First-principles data

ZrN [Fm-3m], free-standing (111) nanofilm (thickness 1.72 nm), 13-atomic-layer slab, Zr termination on both surfaces, 300 K, current ∥ [10-1]
functional: RPBE on rescaled r2SCAN geometries
remark: not checked against measurements; functionals differ widely on its moments
Sharvin conductance per unit width: 13.9 G₀/nm
ballistic conductance normalised to cross-sectional area: 0.623 ×10¹⁵ S/m²
area-normalized ballistic conductance relative to bulk: 0.559
fraction of bulk conductivity at the same constant scattering time: 0.274
majority-spin fraction of the ballistic conductance: 44 %

α-quartz SiO2(0001) with 9.7 F per nm², recoil ejection of SiF2 from the surface, SiF2 launched as a whole with 17.83 eV along the outward normal, its Si having 2 bonds to surface O and lying 1.29 Å below the outermost atom, 1.44 nm² surface cell, T = 0 K, single trajectory
functional: r2SCAN molecular dynamics
remark: may be off, as the trajectory didn't conserve energy well
restoring force on SiF2 at 7.5 fs: 8.28 eV/Å
restoring force on SiF2 at 16.46 fs: 9.39 eV/Å
restoring force on SiF2 at 26.15 fs: 9.30 eV/Å
restoring force on SiF2 at 42.21 fs: 6.28 eV/Å
restoring force on SiF2 at 79.44 fs: -1.04 eV/Å
restoring force on SiF2 at 157.06 fs: -1.02 eV/Å

reaction CH3OH* → CH3* + OH* on Ru(0001) precovered with 1.9 (EtCp) per nm², A = 1.59 nm²
functional: optB88-vdW//rev-vdW-DF2
remark: the same calculation in rev-vdW-DF2 missed its lab check on clean surfaces' barriers; a structure isn't fully relaxed; it binds differently on the clean surface; the clean surface's cell may differ in width
transition-state destabilisation relative to the clean surface, both energies referenced to the gas (positive = less stable): -0.09 eV

the gas-phase reaction WF4 → WF3 + F
functional: a collision-limit estimate on r2SCAN-D4//PBE0-D3(BJ) with Lindemann falloff
remark: not checked against measurements; the products need a change of spin
log10(k_max / s⁻¹) at 300 °C in 100 Pa N2, with k_max an upper bound on the rate constant: -30.8

Si2N2O [Cmc21], O on N's site next to a vacancy of Si, charge 0, spin 1/2, about C1 symmetry, nucleus: O with 2 Si at 1.62 to 1.64 Å, 2.73 Å from the atom with the most spin
functional: PBEsol on HSE06 geometries
¹⁷O hyperfine coupling (Axx + Ayy + Azz)/3: -16.1 MHz
A_dip(¹⁷O) (A∥ = A_iso + 2A_dip): -2.79 MHz
quadrupolar coupling constant χ of oxygen-17: -5.25 MHz
spin density integrated over the atom's Voronoi cell: 0.018 electrons

epsilon-ZrH2
functional: optB88-vdW//rev-vdW-DF2
remark: not checked against measurements
enthalpy of formation: -0.6 eV/atom
experiment: formation enthalpy -40.4 kcal/mol (single crystal, 298.15 K)

gas-phase silylation reaction Pt(CH2CHCH2)2 + SiH4 → Pt(CH2CHCH2)(SiH3) + CH3CHCH2
functional: ωB97X-D3(BJ)
new Pt–Si bond length in the first product: 2.33 Å
Pt–Si Mayer bond order in the first product (new bond): 1.01
first product's Hirshfeld charge on platinum: 0.17 e
interatomic distance R(H-C) of the newly created bond in the second product: 1.10 Å
Mayer bond index for the H-C bond formed in the second product: 0.96

gas-phase DEA pathway of HfCl(OH)3 with HfCl(OH)2⁻ as the ionic fragment and OH as the neutral fragment
functional: B2GP-PLYP-D3(BJ)//ωB97X-D3(BJ)
remark: not checked against measurements
thermochemical threshold Eth(0 K): 4.95 eV

h-BN [P63/mmc], Ru on B's site
functional: DD-RSH-CAM
minimum stable charge q_min: -3 e

second transition state in the aqueous cleavage of the Si-N bond of Si(OH)3-NHSiH3 (a cluster model of silicon nitride) by H3PO4 with H3O⁺, 3 further explicit waters, etchant at 1 mol/L, its parts already together, associative path; at this point: Si-N breaks
functional: B3LYP-D4/C-PCM
interatomic distance r(Si-N) for the bond to the departing group: 2.550 Å
magnitude of the imaginary frequency ν‡: 118 cm⁻¹

the aqueous reaction CH3COOH + Si(CH3)3(OSi(OH)3) → Si(CH3)3(OC(O)(CH3)) + Si(OH)4, undissociated molecules at 1 mol/L in pure water, no explicit solvent
functional: r2SCAN-D4/SMD//B3LYP-D4
remark: checked against only a few measurements
free-energy change ΔG from reactants to products at 25 °C: 17.2 kJ/mol

fluorinated rutile SnO2(110) slab with 9.3 surface F per nm², reaction Sn* + F* + SiCl4(g) → SnCl* + SiFCl3(g) at a top Sn atom (originally bonded to 5 O and 1 F), cell area 1.29 nm²
functional: r2SCAN+rVV10
remark: not checked against measurements; sensitive to the slab's thickness
energy change on ligand uptake: -0.77 eV

shorted SrMoO3(001)/KNbO3(001)/SrMoO3(001) MFM stack (tetragonal P4mm ferroelectric, SrO electrode termination), 17 cation layers, NbO2-terminated, cubic perovskite SrMoO3 strained to match the film, abrupt interfaces, single domain
functional: spin-polarized r2SCAN+rVV10 on geometries relaxed without spin
remark: the same calculation in HSE06 missed its lab check; sensitive to the k-mesh; carriers spilled into the film in r2SCAN+rVV10, so barriers and fields reflect a pinned band edge, not the interface; rough, as the potential in the film isn't linear
electron SBH at the interface on the tail side of the polarization vector: -0.39 eV
electron barrier height for polarization directed toward the interface: -0.36 eV
hole SBH at the interface on the tail side of the polarization vector: 2.35 eV
hole barrier height for polarization directed toward the interface: 2.31 eV

H2S adsorbed on diamond(111), with one H on each top C atom, coverage 1.14 per nm², intact
functional: RPBE-D3//r2SCAN+rVV10
remark: not checked against measurements
Ead (negative values indicate attraction to the surface): -0.15 eV

gas-phase reaction Al(NiPr2)3 → Al(NHiPr)(NiPr2)2 + propene
functional: ωB97M-V//PBE0-D3(BJ)
remark: not checked against measurements
HTS − H_reactants at 298 K, single step: 269.0 kJ/mol
single-step barrier height in Gibbs free energy at 298 K and 1 bar: 271 kJ/mol
single-step barrier height in Gibbs free energy at 500 K and 1 bar: 273 kJ/mol
single-step barrier height in Gibbs free energy at 700 K and 1 bar: 274 kJ/mol

h-BN on monolayer WSe2, model's 84 N atoms bonded to three B in the h-BN in a stack
functional: PBEsol on HSE06+D3(BJ) geometries
remark: atoms' shifts narrowly missed their lab check; one small model of the interface
mean initial-state N 1s binding-energy shift (relative to the mean line inside the h-BN): 0.01 eV
lowest initial-state N 1s binding-energy shift (relative to the mean line inside the h-BN): 0.00 eV
highest initial-state N 1s binding-energy shift (relative to the mean line inside the h-BN): 0.03 eV